Computed values

formula	space group	system	functional	result
SnGe2O6	P-31m	temperature: 300	Boltzmann equation in r2SCAN	mean phonon thermal conductivity at room temperature calculated with the r2SCAN functional 30.9 W m⁻¹ K⁻¹; r2SCAN BTE phonon thermal conductivity κ_ph in the direction of poorest heat conduction at room temperature 30.55 W m⁻¹ K⁻¹; r2SCAN Boltzmann-transport lattice thermal conductivity anisotropy (highest/lowest direction) at room temperature 1.04; mean relative phonon linewidth at room temperature (BTE, r2SCAN) 0.83 %; r2SCAN BTE coherent share of κ_lat at room temperature 1.09 %
Ca3SiO4I2	P-1	-	r2SCAN+rVV10	magnetization M 0.00 μB per atom